HSE06 predicts that La4O4(SeO3)Se (space group P-1) has a calculated smallest direct gap of 3.87 eV. r²SCAN gives ZnAl4ON4 (space group P63mc) a K_0 of 199 GPa.